First-principles data

When Ni8Zr7Ti (I4/mmm) is calculated with EAM (force field) (remark: doubtful), the energy of mixing from NiTi and NiZr in the I4/mmm structure is -17.03 meV/atom.